DFT results

Ta at the Σ5 (210)[001] symmetric tilt grain boundary in fcc Cu, most stable site, one solute atom per 0.86 nm² by r2SCAN meta-GGA -> distance between the tantalum solute and its closest copper neighbor 2.64 Å, net Bader charge of the Ta solute 1.24 e, magnetic moment of the Ta solute (Hirshfeld) 0.00 Bohr magnetons, Voronoi polyhedral volume of the Ta solute atom 14.1 Å^3